DFT results

Q: What does harmonic transition-state theory on r2SCAN+rVV10//rev-vdW-DF2 give for the reaction Ta(NH)Cl5* → Ta(HCl)NCl4* on N-terminated ε-TaN(10-11) (remark: the same calculation in rev-vdW-DF2 missed its lab check on barriers; the path may rise further; only an estimate, as no saddle converged)?
A: The log10(k$_{f}$/s⁻¹) at 200 °C is 3.5, the log10(k$_{f}$/s⁻¹) at 300 °C is 5.7, the log10(k$_{f}$/s⁻¹) at 400 °C is 7.3 and the log10 k$_{b}$(300 °C) in s⁻¹, backward reaction is 13.1.

Q: What does harmonic transition-state theory on RPBE//rev-vdW-DF2 give for SiBrI$_{2}$* → SiI$_{2}$* + Br* on the Si/Ti-terminated C54-TiSi$_{2}$(131) surface (lattice parameters a < b < c)?
A: The log10(k$_{f}$/s⁻¹) at 200 °C is 10.9, the log10(k$_{f}$/s⁻¹) at 300 °C is 11.2, the log10(k$_{f}$/s⁻¹) at 400 °C is 11.4 and the log10 of the reverse rate constant in s⁻¹ at 300 °C, per site at unit coverages is 6.4.

Q: What does harmonic transition-state theory on r2SCAN+rVV10//rev-vdW-DF2 give for Al(N(CH$_{3}$)$_{2}$)Cl* → Al(N(CH$_{3}$)$_{2}$)* + Cl* on Al-terminated Al$_{3}$Ta(110) (remark: the same calculation in rev-vdW-DF2 missed its lab check on barriers)?
A: The log10(k$_{f}$/s⁻¹) at 200 °C is 3.3, the log10(k$_{f}$/s⁻¹) at 300 °C is 4.9, the log10(k$_{f}$/s⁻¹) at 400 °C is 6.0 and the log10 of the reverse rate constant in s⁻¹ at 300 °C, per site at unit coverages is 13.0.

Task: estimate the harmonic transition-state theory on rev-vdW-DF2 result for CH$_{2}$NCHC* → CHNCHC* + H* on Co/Si-terminated CoSi(100) (remark: this method missed its lab check on barriers).
Answer: log10(k$_{f}$/s⁻¹) at 200 °C 6.7, log10(k$_{f}$/s⁻¹) at 300 °C 7.9, log10(k$_{f}$/s⁻¹) at 400 °C 8.8 and log10 of the reverse rate constant in s⁻¹ at 300 °C, per site at unit coverages 8.3

Task: estimate the harmonic transition-state theory on rev-vdW-DF2 result for the reaction Mo(CH2CHCH2)Cp(CO)2* → Mo(cyclo[CCHCHCHCH])(CH2CHCH2)(CO)2* + H* on Mo(110) precovered with 1.7 CH2CHCH2 per nm² (1.75 nm² cell) (remark: this method missed its lab check on clean surfaces' barriers; an adsorbed state may be short-lived; may be too fast, as any rise to the separated fragments isn't counted).
Answer: log10(k$_{f}$/s⁻¹) at 200 °C 2.2, log10(k$_{f}$/s⁻¹) at 300 °C 4.0 and log10(k$_{f}$/s⁻¹) at 400 °C 5.3

Q: What does harmonic transition-state theory on RPBE//rev-vdW-DF2 give for *CH$_{3}$CHCH$_{2}$N(CH$_{3}$)CH$_{3}$ → *CH$_{3}$N(CH$_{3}$)CH$_{2}$CHCH$_{2}$ + *H on theta-CuAl$_{2}$(001) (Al-terminated)?
A: The log10(k$_{f}$/s⁻¹) at 200 °C is -2.0, the log10(k$_{f}$/s⁻¹) at 300 °C is 0.6, the log10(k$_{f}$/s⁻¹) at 400 °C is 2.5 and the log10 of the reverse rate constant in s⁻¹ at 300 °C, per site at unit coverages is 4.2.

Task: estimate the harmonic transition-state theory on rev-vdW-DF2 result for the reaction Ti(CH3CH(CH3)O)* → Ti(CH3C(CH3)O)* + H* on N/Ti-terminated TiN(100) (remark: this method missed its lab check on barriers; the barrier may be too low, as DFT didn't follow the whole path).
Answer: log10(k$_{f}$/s⁻¹) at 200 °C 5.1, log10(k$_{f}$/s⁻¹) at 300 °C 6.6, log10(k$_{f}$/s⁻¹) at 400 °C 7.7 and log10 of the reverse rate constant in s⁻¹ at 300 °C, per site at unit coverages 13.1

Q: What does harmonic transition-state theory on r2SCAN+rVV10//rev-vdW-DF2 give for the reaction Al(CH3)* → Al* + CH3* on Al-terminated RuAl(100) (remark: the same calculation in rev-vdW-DF2 missed its lab check on barriers)?
A: The log10(k$_{f}$/s⁻¹) at 200 °C is 8.4, the log10(k$_{f}$/s⁻¹) at 300 °C is 9.1, the log10(k$_{f}$/s⁻¹) at 400 °C is 9.6 and the log10 of the reverse rate constant in s⁻¹ at 300 °C, per site at unit coverages is 8.4.

Q: What does harmonic transition-state theory on rev-vdW-DF2 give for the reaction cyclo[CH(SiCl3)CHCHCHCH]* → cyclo[CH(SiCl2)CHCHCHCH]* + Cl* on Co/Si-terminated CoSi2(110) (remark: this method missed its lab check on barriers)?
A: The log10(k$_{f}$/s⁻¹) at 200 °C is 3.5, the log10(k$_{f}$/s⁻¹) at 300 °C is 5.0, the log10(k$_{f}$/s⁻¹) at 400 °C is 6.0, the log10 of the reverse rate constant in s⁻¹ at 300 °C, per site at unit coverages is -2.1 and the log10 γ at 300 °C, γ = reaction probability per gas-surface collision is -1.4.

Q: What does harmonic transition-state theory on RPBE//rev-vdW-DF2 give for the reaction WH2(cyclo[CCHCHCHCH])(Cp)* → WH2(Cp)* + cyclo[CCHCHCHCH]* on W(110)?
A: The log10(k$_{f}$/s⁻¹) at 200 °C is 3.5, the log10(k$_{f}$/s⁻¹) at 300 °C is 5.3, the log10(k$_{f}$/s⁻¹) at 400 °C is 6.5 and the log10 of the reverse rate constant in s⁻¹ at 300 °C, per site at unit coverages is 4.0.

Q: What does harmonic transition-state theory on rev-vdW-DF2 give for the reaction Ni(tmeda)Cl* → NiCl* + tmeda* on Ni-terminated δ-Ni2Si(100) (axes b < a < c) (tmeda: tetramethylethylenediamine) (remark: this method missed its lab check on barriers; the barrier may be far too high, as the path may not begin at the reactant's lowest pose)?
A: The log10(k$_{f}$/s⁻¹) at 200 °C is 7.8, the log10(k$_{f}$/s⁻¹) at 300 °C is 8.7, the log10(k$_{f}$/s⁻¹) at 400 °C is 9.3 and the log10 of the reverse rate constant in s⁻¹ at 300 °C, per site at unit coverages is 5.0.

Task: estimate the harmonic transition-state theory on rev-vdW-DF2 result for the reaction Ir(EtCp)(cod)* → Ir(cyclo[CCH2CH2CHCHCH2CH2CH])(EtCp)* + H* on Ir(211) (cod: 1,5-cyclooctadiene) (remark: this method missed its lab check on barriers).
Answer: log10(k$_{f}$/s⁻¹) at 200 °C 11.9, log10(k$_{f}$/s⁻¹) at 300 °C 12.2, log10(k$_{f}$/s⁻¹) at 400 °C 12.4, log10 of the reverse rate constant in s⁻¹ at 300 °C, per site at unit coverages -3.3 and log10 γ at 300 °C, γ = reaction probability per gas-surface collision 0.0

Task: estimate the harmonic transition-state theory on rev-vdW-DF2 result for dissociation of adsorbed BH$_{2}$OC(CH$_{3}$)(CHC(CH$_{3}$)(O)) into acac* and BH$_{2}$* on Ni(111) (acac: acetylacetonate) (remark: this method missed its lab check on barriers).
Answer: log10(k$_{f}$/s⁻¹) at 200 °C 4.7, log10(k$_{f}$/s⁻¹) at 300 °C 6.2, log10(k$_{f}$/s⁻¹) at 400 °C 7.3, log10 of the reverse rate constant in s⁻¹ at 300 °C, per site at unit coverages 8.5 and log10 γ at 300 °C, γ = reaction probability per gas-surface collision -0.1

Q: What does harmonic transition-state theory on optB88-vdW//rev-vdW-DF2 give for the reaction Al(N(CH3)2)Br* → AlBr* + N(CH3)2* on Al-terminated Al3Ti(110) (remark: the same calculation in rev-vdW-DF2 missed its lab check on barriers)?
A: The log10(k$_{f}$/s⁻¹) at 200 °C is 3.1, the log10(k$_{f}$/s⁻¹) at 300 °C is 4.9, the log10(k$_{f}$/s⁻¹) at 400 °C is 6.2 and the log10 of the reverse rate constant in s⁻¹ at 300 °C, per site at unit coverages is 8.7.

Task: estimate the harmonic transition-state theory on r2SCAN+rVV10//rev-vdW-DF2 result for the reaction AlH(CH3)F* → AlH(CH3)* + F* on Al/Rh-terminated RhAl(110) (remark: the same calculation in rev-vdW-DF2 missed its lab check on barriers; the saddle has no imaginary mode on a rigid slab).
Answer: log10(k$_{f}$/s⁻¹) at 200 °C 2.6, log10(k$_{f}$/s⁻¹) at 300 °C 4.5, log10(k$_{f}$/s⁻¹) at 400 °C 5.8 and log10 γ at 300 °C, γ = reaction probability per gas-surface collision 0.0

Q: What does harmonic transition-state theory on r2SCAN+rVV10//rev-vdW-DF2 give for iPr-amd* + CH$_{3}$CH$_{2}$OH* → HiPr-amd* + CH$_{3}$CH$_{2}$O* on the Cu(111) surface (HiPr-amd: N,N'-diisopropylacetamidine, iPr-amd: N,N'-diisopropylacetamidinate) (remark: the same calculation in rev-vdW-DF2 missed its lab check on barriers)?
A: The log10 of the forward rate constant in site⁻¹ s⁻¹ at 200 °C and unit coverages is 11.7, the log10 of the forward rate constant in site⁻¹ s⁻¹ at 300 °C and unit coverages is 11.6, the log10 of the forward rate constant in site⁻¹ s⁻¹ at 400 °C and unit coverages is 11.5 and the log10 of the reverse rate constant in s⁻¹ at 300 °C, per site at unit coverages is 9.6.